Simulation summary

GGA-PBEsol gives a (100)-oriented ordered Sn0.5Ge0.5O2 surface [Cmmm] (12.9 Å film) a γ_surf of 1.2 J/m^2.

LDA gives a (100)-oriented Ge3Si2C surface [Imm2] (5.5 Å film) a density of states within about 0.2 eV of the Fermi energy of 0.390 states/eV per atom.

GGA-PBE predicts that a (010)-oriented ordered Co2Hf0.5Zr0.5Si2 surface [C2/m] (5.6 Å film) has a γ_surf of 2.5 J/m^2.

HSE06@PBE predicts that the (110) surface of LiAgTe [F-43m] (4.6 Å film) has a calculated E_gap of 2.3 eV.

GGA-PBE predicts that a neutral Se-site vacancy (V_Se) in ordered MnSe0.5Te0.5 [Cm] (32-atom cell) has a net μ_spin per cell of 0.000 μ_B and a largest atomic spin magnetic moment of 4.212 μ_B.

MACE-MPA-0 (machine-learned potential) predicts that ordered AlSb0.75As0.25 [P-43m] has a polycrystalline shear modulus in the Voigt-Reuss-Hill approximation of 26.69 GPa, a VRH Young's modulus of 69.04 GPa, a highest Γ-point phonon frequency of the simulation cell of 301.6 cm^-1, a mixing energy relative to AlAs and AlSb in the F-43m structure of 23.81 meV per atom, a νH of 0.293 and a Vickers hardness predicted by an empirical model of 4.031 GPa.

GGA-PBEsol gives a neutral P-site vacancy (V_P) (next to 3 Ga and 1 In) in CuPt-ordered In0.5Ga0.5P [R3m] (28-atom cell, from the pure elements) an energy of formation of 3.1 eV.

HSE gives ordered Sc0.8In0.2N [Immm] a calculated min. direct gap of 1.907 eV.

GGA-PBE predicts that a neutral Nb-site vacancy (V_Nb) in intermetallic NbCo2 [Fd-3m] (24-atom cell, Co-rich) (remark: doubtful: it includes the strain energy of another functional's geometry) has an energy of formation of 1.7 eV.

LDA gives a neutral Al-on-Cd antisite (Al_Cd) in ordered Mg0.5Cd0.5Sc2Al [R-3m] (32-atom cell, from the pure elements) an energy of formation of -0.3 eV.

GGA-PBEsol predicts that the (010) surface of tungsten niobium oxide WNbO4 [Cmmm] (10.6 Å film) has a vacuum work function of 4.7 eV.

PBE+D3(BJ) gives Ga5N4As [Cm] a density of states within about 0.4 eV of the Fermi energy of 0.052 states/eV per atom.